We ran r2SCAN+rVV10 on a C atom (in C6H7; bonded to 3 H and C) of reacted Pt(MeCp)Me3 (split into C2H6Pt (on Ni and Si), C6H7 (on Ni and Si) and CH3 (on Si)) on clean (010) face of orthorhombic NiSi (Pnma, shortest axis b) (at a coverage of 0.89/nm²) (remark: the thin slab distorts; the surface is metastable, as it has a lower form; other products may be lower) and found that its smallest bond length d(C–H) is 1.09 Å, its C-H bond length (max) is 1.10 Å, its d(C–C) is 1.49 Å and its height relative to the topmost heavy atom of the surface before adsorption is 3.0 Å.
We ran r2SCAN+rVV10 with HSE06 band edges on interstitial Li in alpha-GeSe [Pnma] (in the growth that favours it most, with chemical potentials relative to the elements of -2.04 eV for Li) (remark: a lower state may be missing; not checked against measurements) and found that its defect formation energy of the +1 charge state for EF at the valence band edge is 0.62 eV and its defect formation energy E^f for a mid-gap Fermi level is 1.30 eV.
When an ordered alloy with Fe on 1 of 16 Mo sites in Mo [Im-3m] (neutral Mo15Fe cell of symmetry Pm-3m, in tension along [100], other stresses relaxed) is calculated with r2SCAN meta-GGA, the tensile stress (true) at 12.5% extension is 27.8 GPa, the tensile stress (true) at 13.8% extension is 27.5 GPa and the tensile stress (true) at 15% extension is 26.7 GPa.
When an O atom (bonded to 1 Ga and 2 Zn; 3.00 Å from the defect) at an O vacancy with one H 2.1 Å away (charge -1; as H on metal; the missing O was bonded to 1 Ga and 3 Zn; the metals nearest to the vacant site are Ga at 1.7 Å, Zn at 1.8 Å, Zn at 2.0 Å, Zn at 2.6 Å and Zn at 2.7 Å) in a-InGaZnO4 (cooling rate 270 K/ps) is calculated with r2SCAN meta-GGA (remark: not checked against measurements; a learned potential made the glass; it may ionize in a larger cell; metals trap two of the electrons, and in HSE06 such forms are almost never as stable as charge +1; includes a lasting rearrangement of the glass; without the cell's charged background, about 0.2 eV higher per unit of positive charge; with the core hole its sign may differ), the O 1s binding energy shift without final-state effects, relative to the O average in the defect-free film is -0.46 eV and the initial-state contribution to the O 1s binding energy shift, referenced to the same atom with no defect present is 0.06 eV.
We ran LAK on r2SCAN geometries on a Ga atom (bonded to 4 O at 1.80 to 1.88 Å) in In-Ga-Zn oxide (amorphous, 4:1:1 metal atomic ratio) (defect-free, melt-quenched sample 5) (remark: such values missed their lab check; a learned potential made the glass) and found that its ⁷¹Ga quadrupolar coupling constant C_Q is -18.0 MHz.
When C on Al's site next to F on O's site in α-Al2O3 [R-3c] (charge +3, spin 1/2, about C1 symmetry, nucleus: F with 2 Al at 1.86 to 1.87 Å, part of the defect, 2.78 Å from the atom with the most spin) is calculated with PBEsol on HSE06 geometries (remark: in a test radical the isotropic part was over 25% off the all-electron value), the ¹⁹F isotropic hfc constant is -7.82 MHz and the ¹⁹F dipolar hyperfine coupling T (A∥ = A_iso + 2T) is 1.74 MHz.
We ran r2SCAN meta-GGA on vacancy-mediated migration of Fe in ScAl [Pm-3m] (substitutional on the Sc site, paired with V_Sc) (remark: not checked against measurements; may not be converged with the cell's size) and found that its solute–vacancy binding energy (positive = attractive) is 0.21 eV.
When Al/Ru-terminated RuAl(110): AlH2(N(CH3)2)* -> AlH(N(CH3)2)* + H* is calculated with rev-vdW-DF2, the r(Al···H) of the scissile bond in the transition structure is 2.46 Å, the magnitude of the imaginary vibrational wavenumber at the saddle point, slab kept rigid is 392 1/cm, the Bader charge on the adsorbate in the transition state (net) is 0.63 e and the E_ZPE(TS) − E_ZPE(IS) is -0.04 eV.
When a surface C atom (bonded to H and 3 C; 0.1 Å above the adsorbate-free surface's top heavy atom) beside reacted AlMe2Cl (split into CH2AlCl (on C), CH3 (on C) and H (on C)) on clean diamond(100)-(2×1) surface with symmetric dimers (at a coverage of 0.99/nm²) is calculated with PBEsol ΔSCF on r2SCAN+rVV10 geometries (remark: its lab check passed, but had no case like this; other products may be lower), the C 1s BE (vs. E_vac of the adsorbate-free surface, one-point calibration to experiment) is 290.52 eV and the EB(C 1s) − EB(substrate C 1s) is -0.54 eV.
When a free-standing (001) film of 6 cation layers cut from polar orthorhombic (Pca21) ZrO2 (polar axis c, 1×2 cell, with 2 × (OH⁻ added on the positive face and H⁺ added on the negative face), doped with 2 Sc for Zr and 1 O vacancy per 53 Å² cell, dopants in the middle layers) is calculated with r2SCAN on r2SCAN+rVV10 geometries (remark: not checked against measurements; the doped film is only metastable; includes a lasting rearrangement of the host; includes a rearrangement of a face; sensitive to the arrangement of H; its sign can depend on which middle layer the dopants took), the doping-induced change in the vacuum level difference (positive polar surface minus negative polar surface) is -1.37 eV.
When Sb on Hf's site in HfZrO4 [Pc] (polar orthorhombic phase, Hf and Zr in alternate (001) planes, charge 0, spin 1/2, about C1 symmetry, nucleus: O with 1 Hf at 2.06 Å and 2 Zr at 2.06 to 2.18 Å, 2.59 Å from the atom with the most spin) is calculated with r2SCAN on HSE06 geometries (remark: this charge is never the stable one; in a test radical the isotropic part was over 25% off the all-electron value), the Fermi contact hyperfine coupling a_iso of ¹⁷O is -35.1 MHz and the electron–nuclear dipolar coupling constant T for ¹⁷O (A∥ = A_iso + 2T) is -5.45 MHz.
We ran r2SCAN-D4//ωB97X-D3(BJ) on gaseous Ni(HCOO)(acac) (acac: acetylacetonate) (remark: the singlet is spin-contaminated, so the true gap may be twice this; a ground state's spin is unsure) and found that its singlet–triplet energy difference (singlet minus triplet) is -10.7 kJ mol⁻¹.
We ran r2SCAN+rVV10 on the etch step *NH2 + *NH → *N + NH3(g) (NH3 forming from NH2 and a neighbouring NH; once the site has reacted with 3 HBr) on bare GaN(10-10) (0.99 nm² cell) (remark: not checked against measurements; the initial surface may have a lower form) and found that its energy barrier is 3.24 eV and its backward activation energy Ea,b (adsorbed products as reference) is 0.62 eV.
When the recoil ejection of H from the surface of p(2×2)-reconstructed Si(100) slab (initially adsorbate-free, tilted dimers) with HCl added at an areal density of 1.7 nm⁻² (H knocked outward at 0° to the surface normal, starting 0.51 Å below the highest atom, 1 H-Si bond to the substrate, 1.18 nm² supercell at 0 K) is calculated with r2SCAN meta-GGA (remark: Bader's method divides the host's own bonds unreliably), the average Bader charge on the bonded Si neighbours prior to recoil is 0.60 e.
We ran PBEsol on r2SCAN geometries on sodium impurity atoms dissolved in MoC (molybdenum monocarbide) [P-6m2] (chemical potentials bounded by the elemental phases or spontaneous vacancy formation, competing compounds not considered) (remark: not checked against measurements) and found that its equilibrium activation energy for diffusion by the interstitial mechanism, relative to its most stable site (Mo-rich limit) is 5.25 eV and its equilibrium activation energy for diffusion by the interstitial mechanism, relative to its most stable site (C-rich limit) is 5.70 eV.
When interstitial Ar in Ti2N [P42/mnm] (another low site, Ar next to 8 Ti and 4 N, 1.93 Å from the nearest ideal Ti site) is calculated with r2SCAN meta-GGA, the minimum Ar-Ti distance is 2.31 Å and the minimum Ar-N distance is 2.62 Å.
When the etch step (*O)SiF3 + Cl(g) → *O• + SiClF3(g) (Cl• breaking the last Si-O back bond, from the Si side; once the site has reacted with 1 HF) on amorphous SiO2 film surface carrying 4.1 fluorine atoms per nm² (Si site, starting bonds (Å): F 1.56, F 1.56, F 1.57, O 1.60, cell 1.45 nm²) is calculated with rev-vdW-DF2//r2SCAN+rVV10 (remark: not checked against measurements; one patch of a glass that a learned potential made; one site of one small amorphous model; the surface is metastable, as it has a lower form), the desorption energy of the product molecule is 0.44 eV.
We ran HSE06 on r2SCAN geometries on an O atom (neighbours Ga at 1.89 Å (which has 4 O), In at 2.21 Å (4 O), In at 2.30 Å (6 O), In at 2.35 Å (4 O); 2.48 Å from the defect) at an O vacancy holding two H (charge 0; as two H on metals; the missing O was bonded to 1 In and 2 Ga; nearest metals Ga at 2.0 Å, In at 2.1 Å, Ga at 2.5 Å, In at 3.0 Å and Ga at 3.4 Å) in In-Ga-Zn oxide (amorphous, 2:3:1 metal atomic ratio) (remark: such values missed their lab check; a learned potential made the glass) and found that its ¹⁷O QCC (C_Q) is -1.94 MHz and its EFG tensor asymmetry is 0.83.
We ran r2SCAN meta-GGA on Ta-vacancy-assisted migration of Ta-site Ag in Ta (tantalum) [Im-3m] (path: the lowest for long-range travel) and found that its migration energy barrier is 1.12 eV.
We ran PBEsol on r2SCAN geometries on vacancy-mediated migration of Ge in MoP (molybdenum phosphide) [P-6m2] (substitutional on the Mo site, paired with V_Mo) (remark: the same calculation in r2SCAN missed its lab check; a structure wasn't relaxed in its final electronic state; an upper bound) and found that its diffusion activation energy at constant vacancy concentration is 3.56 eV.
We ran HSE06 on r2SCAN geometries on an In atom (bonded to 6 O; 3.85 Å from the defect) at an O vacancy with one H 2.3 Å away (charge -1; as H on metal; the missing O was bonded to 4 In; the metals nearest to the vacant site are Ga at 1.6 Å, In at 2.2 Å, In at 2.3 Å, In at 2.6 Å and In at 3.7 Å) in amorphous In-Ga oxide (In:Ga = 3:1) (remark: such values missed their lab check, which had only other elements; a learned potential made the glass; it may ionize in a larger cell; metals trap two of the electrons, and in HSE06 such forms are almost never as stable as charge +1) and found that its ¹¹⁵In NMR quadrupolar coupling parameter C_Q is -222 MHz.
We ran r2SCAN+rVV10 on the band of the S-H stretch of hydrogen-bonded SH2 bonded to Zn (the higher in wavenumber of 2 such; one mode per cell) at the reacting site after the step S-H* + SiMe3(NMe2) → S-SiMe3* + HNMe2 on ZB ZnS(110) at a coverage of 1 H2S per top-layer Zn (2/3 as H2S*, 1/3 as SH* + H*) (computational cell 1.2 nm² in area) (remark: the product may have lower forms) and found that its average length of the stretching bonds is 1.391 Å, its axial component of the bond's Cartesian interatomic force constant is 16.5 eV/Å² and its H-bond contact distance between H and S is 2.26 Å.
When S on O's site next to S on O's site in monoclinic HfO2 [P21/c] (charge +1, spin 1/2, on the O site with 3 Hf at a mean 2.08 Å and the O site with 3 Hf at a mean 2.08 Å, about C1 symmetry, nucleus: O with 4 Hf at 2.17 to 2.24 Å, 2.78 Å from the atom with the most spin) is calculated with r2SCAN on HSE06 geometries (remark: this charge is never the stable one), the site spin magnetisation (Voronoi-cell integration) is 0.037 electrons.
When the V_Co–P complex in CoSi (cobalt monosilicide) [P213] (P with 6 Co and 4 Si neighbors, one Si leaving its site to form the antisite Si_Co) is calculated with PBEsol on rescaled r2SCAN geometries (remark: not checked against measurements), the Eb of interstitial P to the vacancy (no ZPE, Eb > 0 for attraction) is 3.55 eV and the zero-point-corrected vacancy binding energy E_bind of interstitial P (ZPE from r2SCAN, positive when binding is favorable) is 3.56 eV.
We ran RPBE on r2SCAN+rVV10 geometries on a shorted MIM capacitor with a wurtzite Al0.67Sc0.33N(0001) dielectric and Pt(111) electrodes (8 cation planes thick, ordered alloy with zigzag chains of the rarer cation, fcc Pt strained to fit the film, abrupt single-domain model, with Hf in place of all the outermost cations at its top interface, at the bottom electrode) (remark: the same calculation in r2SCAN+rVV10 missed its lab check; includes any change in the interface's bonding) and found that its change in the interfacial barrier EC − EF on ferroelectric switching (P away from minus toward the electrode) is -0.32 eV.
When a Zn atom (bonded to 2 C, and to 2 N of the surface) of intact adsorbed ZnEt2 on β-Si3N4 (10-10) surface without adsorbates (at a coverage of 0.76/nm²) is calculated with r2SCAN+rVV10 (remark: at best metastable, as a reacted form is lower), the smallest bond length d(Zn–C) is 1.99 Å, the Zn-C bond length (max) is 2.07 Å, the shortest Zn–N bond length to the surface is 2.14 Å, the distance from Zn to the farthest surface N atom bonded to it is 2.16 Å and the height relative to the topmost heavy atom of the surface before adsorption is 1.6 Å.
When the Pt interstitial (Pt_i) in anosovite-type tantalum(V) nitride is calculated with r2SCAN meta-GGA, the platinum Bader net charge at a total defect charge of +4 is 0.99 e, the platinum Bader net charge at a total defect charge of +2 is 0.45 e and the platinum Bader net charge at a total defect charge of 0 is -0.17 e.
When a Ga atom (bonded to 4 O at 1.82 to 1.93 Å) in amorphous In-Ga-O with In:Ga = 1:5 (defect-free, melt-quenched sample 7) is calculated with LAK on r2SCAN geometries (remark: such values missed their lab check; a learned potential made the glass; the sign means little, as η is near 1), the ⁷¹Ga quadrupolar coupling constant C_Q is 22.0 MHz.
We ran LAK on r2SCAN geometries on an In atom (bonded to 6 O at 2.10 to 2.44 Å) in amorphous In2O3 (defect-free, quenched sample 5) (remark: such values missed their lab check, which had only other elements; a learned potential made the glass) and found that its ¹¹⁵In NMR quadrupolar coupling parameter C_Q is 151 MHz.
When InAs:Ca (F-43m, [Ca] = 1.1×10²¹ cm⁻³, 6.25% of the In sublattice) (ordered neutral dopants, r2SCAN+rVV10 lattice parameters of the pristine host, spin-orbit coupling neglected) is calculated with LAK on r2SCAN geometries (remark: not checked against measurements), the EF depth below EV (undoped host in the RBA, same hole density p) is 0.273 eV and the density of states at EF with the host bands unperturbed and EF shifted to give the same hole concentration is 6.5e+21 per eV per cm³.
When Hf0.5Zr0.5O2 in the antipolar Pbca structure with a cation-site Sn doping level of 6.25% (polar-phase (001) in-plane lattice, ε∥ = 0%, this phase in its lowest-energy epitaxial orientation, single quasirandom Hf15Zr15Sn2O64 supercell) is calculated with DFT (PBEsol) (remark: not checked against measurements), the energy relative to the polar orthorhombic Pca2_1 film is -11.4 meV per formula unit.
We ran HSE06 hybrid DFT on the F–vacancy complex (F_O–V_O) in bromellite (beryllium oxide) (ground-state structure at each charge state q) (remark: not checked against measurements) and found that its ΔEf (q = +1, EF = E_VBM) at a hydrostatic volume change ΔV/V0 = -1.5% is 0 meV, its ΔEf (q = +1, EF = E_VBM) at a hydrostatic volume change ΔV/V0 = +1.5% is -9 meV, its change in defect formation energy at -2% biaxial strain in the (001) plane for charge state +1, with the Fermi level at the VBM is -50 meV, its change in defect formation energy at +2% biaxial strain in the (001) plane for charge state +1, with the Fermi level at the VBM is 74 meV, its E_form(ε = -1%) − E_form(ε = 0), uniaxial σ ∥ [100], q = +1, EF = EV, lowest-energy orientation is -14 meV and its E_form(ε = +1%) − E_form(ε = 0), uniaxial σ ∥ [100], q = +1, EF = EV, lowest-energy orientation is 13 meV.